{"compound": "Ga2AlN2As", "space_group": "No. 156", "method": "DFT-r2SCAN", "D(E) averaged from about 0.4 eV below to about 0.4 eV above EF [states/eV per atom]": 0.153}
{"compound": "TaWS4", "space_group": "No. 187", "method": "DFT-PBE", "D(E) averaged from about 0.4 eV below to about 0.4 eV above EF [states/eV per atom]": 0.328}
{"compound": "HfZrSeTe3", "space_group": "No. 156", "system": "As substitutional on Te (As_{Te}) (site 2 of 6), 1 in 18", "method": "optB88-vdW", "D(E) averaged from about 0.4 eV below to about 0.4 eV above EF [states/eV per atom]": 0.279}
{"compound": "TaNbC", "space_group": "No. 156", "system": "neutral C vacancy (V_{C}), 27-atom cell", "method": "DFT-r2SCAN", "D(E) averaged from about 0.4 eV below to about 0.4 eV above EF [states/eV per atom]": 0.426}
{"compound": "HfNi2Si2", "space_group": "I4/mmm", "system": "Sb substituting for Si, 1 in 10", "method": "r²SCAN+rVV10", "D(E) averaged from about 0.4 eV below to about 0.4 eV above EF [states/eV per atom]": 0.467}
{"compound": "half-Heusler MnPtSn", "space_group": "No. 216", "system": "Zn substitutional on Mn (Zn_{Mn}), 1 in 8", "method": "DFT-r2SCAN", "D(E) averaged from about 0.4 eV below to about 0.4 eV above EF [states/eV per atom]": 0.471, "spin polarization near the Fermi level [%]": -18.30, "total magnetic moment per cell [μ_B]": 27.91, "maximum atom-resolved spin moment [μ_B]": 4.091}
{"compound": "TaMoS3Se", "space_group": "P3m1", "method": "r²SCAN+rVV10", "D(E) averaged from about 0.4 eV below to about 0.4 eV above EF [states/eV per atom]": 0.337}
{"compound": "Ru3Sb", "space_group": "No. 221", "system": "neutral Sb antisite on the Ru site (Sb_{Ru}), 32-atom cell", "method": "DFT-r2SCAN", "D(E) averaged from about 0.4 eV below to about 0.4 eV above EF [states/eV per atom]": 1.315}
{"compound": "FeNbS4", "space_group": "No. 187", "method": "DFT (LDA)", "D(E) averaged from about 0.4 eV below to about 0.4 eV above EF [states/eV per atom]": 0.651, "spin polarization near the Fermi level [%]": -12.59, "maximum atom-resolved spin moment [μ_B]": 1.516}
{"compound": "hcp Zn", "method": "PBE+D4", "D(E) averaged from about 0.4 eV below to about 0.4 eV above EF [states/eV per atom]": 0.206}
{"compound": "RuCo5Al6", "space_group": "P4/mmm", "system": "neutral O interstitial, 24-atom cell", "method": "DFT-PBE", "D(E) averaged from about 0.4 eV below to about 0.4 eV above EF [states/eV per atom]": 0.456}
{"compound": "Ta3AlC2 MAX phase", "method": "DFT-PBE", "D(E) averaged from about 0.4 eV below to about 0.4 eV above EF [states/eV per atom]": 0.189}
{"compound": "BaCd2Sb2", "space_group": "P-3m1", "system": "neutral Cd vacancy, 30-atom cell", "method": "DFT-PBEsol", "D(E) averaged from about 0.4 eV below to about 0.4 eV above EF [states/eV per atom]": 0.277}
{"compound": "TaMoS4", "space_group": "No. 187", "system": "neutral Ta vacancy (V_{Ta}), 24-atom cell", "method": "DFT-PBEsol", "D(E) averaged from about 0.4 eV below to about 0.4 eV above EF [states/eV per atom]": 0.270}
{"compound": "ordered Mg1.5Zn0.5In", "space_group": "No. 189", "system": "neutral interstitial H atom (H_{i}), 36-atom cell", "method": "DFT-PBE", "D(E) averaged from about 0.4 eV below to about 0.4 eV above EF [states/eV per atom]": 0.409}
{"compound": "NiSi", "space_group": "No. 59", "system": "Cu substitutional on Ni (Cu_{Ni}), 1 in 16", "method": "r²SCAN+SOC", "D(E) averaged from about 0.4 eV below to about 0.4 eV above EF [states/eV per atom]": 0.291}
{"compound": "hexagonal Pd2Si", "method": "WC", "D(E) averaged from about 0.4 eV below to about 0.4 eV above EF [states/eV per atom]": 0.218}
{"compound": "GaAlAsBi", "space_group": "No. 160", "system": "neutral Ga vacancy (V_{Ga}), 28-atom cell", "method": "DFT (LDA)", "D(E) averaged from about 0.4 eV below to about 0.4 eV above EF [states/eV per atom]": 0.269}
{"compound": "Ge2SbGaTe5", "space_group": "No. 156", "method": "DFT (LDA)", "D(E) averaged from about 0.4 eV below to about 0.4 eV above EF [states/eV per atom]": 0.333}
{"compound": "Pt6CoNiSi8", "space_group": "No. 8", "method": "DFT-PBEsol", "D(E) averaged from about 0.4 eV below to about 0.4 eV above EF [states/eV per atom]": 0.255, "ΔH_mix relative to Pt3NiSi4 (Cmc21) and Pt3CoSi4 (Cmc21) [meV atom⁻¹]": -0.237}
{"compound": "SrCu4As2", "space_group": "No. 166", "method": "DFT-r2SCAN", "D(E) averaged from about 0.4 eV below to about 0.4 eV above EF [states/eV per atom]": 0.202}
{"compound": "ordered Si0.5Ge0.5", "space_group": "No. 45", "system": "As substitutional on Si (As_{Si}), 12.5% As", "method": "DFT-PBEsol", "D(E) averaged from about 0.4 eV below to about 0.4 eV above EF [states/eV per atom]": 0.264}
{"compound": "CaMg2", "space_group": "No. 194", "method": "DFT-r2SCAN", "remark": "doubtful", "D(E) averaged from about 0.4 eV below to about 0.4 eV above EF [states/eV per atom]": 0.655}
{"compound": "Ag4Al", "space_group": "No. 166", "system": "In substitutional on Ag (In_{Ag}) (next to 9 Ag and 3 Al), 3.57% In", "method": "DFT (LDA)", "D(E) averaged from about 0.4 eV below to about 0.4 eV above EF [states/eV per atom]": 0.295}
{"compound": "geversite (PtSb2)", "system": "Ir substitutional on Pt (Ir_{Pt}), 1 in 8", "method": "DFT-r2SCAN", "D(E) averaged from about 0.4 eV below to about 0.4 eV above EF [states/eV per atom]": 0.199}
{"compound": "HfZr2Ti2N5", "space_group": "No. 8", "system": "O substitutional on N (O_{N}) (next to 1 Hf, 1 Ti and 4 Zr), 1 in 15", "method": "PBE+U", "D(E) averaged from about 0.4 eV below to about 0.4 eV above EF [states/eV per atom]": 0.372}
{"compound": "La4InSnGe4", "space_group": "No. 83", "system": "neutral La vacancy (V_{La}), 30-atom cell", "method": "PBE+D3(BJ)", "D(E) averaged from about 0.4 eV below to about 0.4 eV above EF [states/eV per atom]": 0.505}
{"compound": "Mg6HgSn", "space_group": "No. 123", "system": "As substitutional on Sn (As_{Sn}), 1 in 4", "method": "DFT-PBE", "D(E) averaged from about 0.4 eV below to about 0.4 eV above EF [states/eV per atom]": 0.371}
{"compound": "ordered NiAl1.5In1.5", "space_group": "No. 10", "method": "DFT (LDA)", "D(E) averaged from about 0.4 eV below to about 0.4 eV above EF [states/eV per atom]": 0.406}
{"compound": "TiWC2", "space_group": "No. 166", "system": "Cl substitutional on C (Cl_{C}), 1 in 26", "method": "DFT-r2SCAN", "D(E) averaged from about 0.4 eV below to about 0.4 eV above EF [states/eV per atom]": 0.287}
{"compound": "Zr2NbCN2", "space_group": "No. 8", "method": "DFT-r2SCAN", "D(E) averaged from about 0.4 eV below to about 0.4 eV above EF [states/eV per atom]": 0.441}
{"compound": "Sr2Pd3Pt", "space_group": "R-3m", "method": "r²SCAN+rVV10", "D(E) averaged from about 0.4 eV below to about 0.4 eV above EF [states/eV per atom]": 0.441}